DFT results

At the r2SCAN level, gamma-GeMg$_2$O$_4$ shows a temperature derivative of the valence band maximum energy at room temperature without thermal expansion of 0.38 meV/K, a zero-point renormalization of the valence band maximum at fixed lattice parameters of 337 meV and a fixed-lattice ΔE$_{VBM}$(300 K) of 390 meV.
According to r2SCAN, BC$_4$N$_4$Rb [I4$_1$/a] (remark: The slope is steeper than 3 meV/K, far beyond any that we have tested, so it's doubtful) has a temperature derivative of the valence band maximum energy at room temperature without thermal expansion of 1.82 meV/K, a zero-point renormalization of the valence band maximum at fixed lattice parameters of 379 meV and a fixed-lattice ΔE$_{VBM}$(300 K) of 784 meV.
At the r2SCAN level, monoclinic As$_2$Zn shows a temperature derivative of the valence band maximum energy at room temperature without thermal expansion of 0.13 meV/K, a zero-point renormalization of the valence band maximum at fixed lattice parameters of 19 meV and a fixed-lattice ΔE$_{VBM}$(300 K) of 47 meV.
At the r2SCAN level, S$_3$Sr$_2$Zn [Pnma] shows a temperature derivative of the valence band maximum energy at room temperature without thermal expansion of 0.32 meV/K, a zero-point renormalization of the valence band maximum at fixed lattice parameters of 94 meV and a fixed-lattice ΔE$_{VBM}$(300 K) of 153 meV.
At the r2SCAN level, CuAlTe2 [I-42d] shows a temperature derivative of the valence band maximum energy at room temperature without thermal expansion of 0.01 meV/K, a zero-point renormalization of the valence band maximum at fixed lattice parameters of 11 meV and a fixed-lattice ΔE$_{VBM}$(300 K) of 10 meV.
According to r2SCAN, rhombohedral BaO$_3$Ti [R3m] has a temperature derivative of the conduction band minimum energy at room temperature without thermal expansion of -0.25 meV/K, a ZPR_c at fixed lattice constants of -226 meV and an electron–phonon renormalisation of the conduction band minimum at room temperature with fixed lattice parameters of -268 meV.
At the r2SCAN level, phenacite-type Ge$_3$N$_4$ shows a temperature derivative of the conduction band minimum energy at room temperature without thermal expansion of -0.22 meV/K, a ZPR_c at fixed lattice constants of -124 meV and an electron–phonon renormalisation of the conduction band minimum at room temperature with fixed lattice parameters of -163 meV.
At the r2SCAN level, CaCu$_2$S$_2$ [P$\bar{3}$m1] shows a temperature derivative of the valence band maximum energy at room temperature without thermal expansion of 0.08 meV/K, a zero-point renormalization of the valence band maximum at fixed lattice parameters of 35 meV and a fixed-lattice ΔE$_{VBM}$(300 K) of 45 meV.
At the r2SCAN level, rock-salt MgS [Fm-3m] shows a temperature derivative of the conduction band minimum energy at room temperature without thermal expansion of -0.07 meV/K, a ZPR_c at fixed lattice constants of -60 meV and an electron–phonon renormalisation of the conduction band minimum at room temperature with fixed lattice parameters of -67 meV.
At the r2SCAN level, 6H-ZnS [P63mc] shows a temperature derivative of the conduction band minimum energy at room temperature without thermal expansion of -0.25 meV/K, a ZPR_c at fixed lattice constants of -52 meV and an electron–phonon renormalisation of the conduction band minimum at room temperature with fixed lattice parameters of -104 meV.
According to r2SCAN, BiRuS [P2$_1$/c] has a temperature derivative of the conduction band minimum energy at room temperature without thermal expansion of -0.09 meV/K, a ZPR_c at fixed lattice constants of -19 meV and an electron–phonon renormalisation of the conduction band minimum at room temperature with fixed lattice parameters of -36 meV.
According to r2SCAN, CdCu$_2$Se$_2$SiTe$_2$ [Fmm2] has a temperature derivative of the conduction band minimum energy at room temperature without thermal expansion of -0.13 meV/K, a ZPR_c at fixed lattice constants of -18 meV and an electron–phonon renormalisation of the conduction band minimum at room temperature with fixed lattice parameters of -47 meV.
According to r2SCAN, ordered Mg$_{0.75}$Cd$_{0.25}$Se [P$\bar{4}$3m] has a temperature derivative of the valence band maximum energy at room temperature without thermal expansion of 0.42 meV/K, a zero-point renormalization of the valence band maximum at fixed lattice parameters of 83 meV and a fixed-lattice ΔE$_{VBM}$(300 K) of 174 meV.
According to r2SCAN, Sr2BN2F [Pnma] has a temperature derivative of the conduction band minimum energy at room temperature without thermal expansion of -0.40 meV/K, a ZPR_c at fixed lattice constants of -177 meV and an electron–phonon renormalisation of the conduction band minimum at room temperature with fixed lattice parameters of -242 meV.
At the r2SCAN level, B6P [R-3m] shows a temperature derivative of the conduction band minimum energy at room temperature without thermal expansion of -0.10 meV/K, a ZPR_c at fixed lattice constants of -77 meV and an electron–phonon renormalisation of the conduction band minimum at room temperature with fixed lattice parameters of -89 meV.
According to r2SCAN, SrPdF4 [I4/mcm] (remark: By 300 K the gap moves by over half of itself, which is too much for a theory of second order) has a temperature derivative of the conduction band minimum energy at room temperature without thermal expansion of -1.04 meV/K, a ZPR_c at fixed lattice constants of -446 meV and an electron–phonon renormalisation of the conduction band minimum at room temperature with fixed lattice parameters of -602 meV.
At the r2SCAN level, Cd4SeS3 [Pmn21] shows a temperature derivative of the conduction band minimum energy at room temperature without thermal expansion of -0.19 meV/K, a ZPR_c at fixed lattice constants of -33 meV and an electron–phonon renormalisation of the conduction band minimum at room temperature with fixed lattice parameters of -77 meV.
At the r2SCAN level, Li$_7$NbO$_6$ [R3] shows a temperature derivative of the valence band maximum energy at room temperature without thermal expansion of 0.44 meV/K, a zero-point renormalization of the valence band maximum at fixed lattice parameters of 369 meV and a fixed-lattice ΔE$_{VBM}$(300 K) of 435 meV.
According to r2SCAN, MgZn2S3 [Cmc21] has a temperature derivative of the valence band maximum energy at room temperature without thermal expansion of 0.26 meV/K, a zero-point renormalization of the valence band maximum at fixed lattice parameters of 77 meV and a fixed-lattice ΔE$_{VBM}$(300 K) of 128 meV.
According to r2SCAN, GeSc$_2$Te$_4$ [C2/m] has a temperature derivative of the conduction band minimum energy at room temperature without thermal expansion of -0.04 meV/K, a ZPR_c at fixed lattice constants of -17 meV and an electron–phonon renormalisation of the conduction band minimum at room temperature with fixed lattice parameters of -21 meV.
At the r2SCAN level, hexagonal Al$_4$C$_4$Si shows a temperature derivative of the valence band maximum energy at room temperature without thermal expansion of 0.17 meV/K, a zero-point renormalization of the valence band maximum at fixed lattice parameters of 125 meV and a fixed-lattice ΔE$_{VBM}$(300 K) of 152 meV.
At the r2SCAN level, ordered ZnSn$_{0.5}$Si$_{0.5}$As$_2$ [I$\bar{4}$] shows a temperature derivative of the conduction band minimum energy at room temperature without thermal expansion of -0.13 meV/K, a ZPR_c at fixed lattice constants of -17 meV and an electron–phonon renormalisation of the conduction band minimum at room temperature with fixed lattice parameters of -46 meV.
At the r2SCAN level, β-NaFeO2-type GeN$_2$Zn shows a temperature derivative of the valence band maximum energy at room temperature without thermal expansion of 0.13 meV/K, a zero-point renormalization of the valence band maximum at fixed lattice parameters of 109 meV and a fixed-lattice ΔE$_{VBM}$(300 K) of 131 meV.
At the r2SCAN level, La$_6$MoO$_{12}$ [R$\bar{3}$] shows a temperature derivative of the conduction band minimum energy at room temperature without thermal expansion of -0.35 meV/K, a ZPR_c at fixed lattice constants of -537 meV and an electron–phonon renormalisation of the conduction band minimum at room temperature with fixed lattice parameters of -611 meV.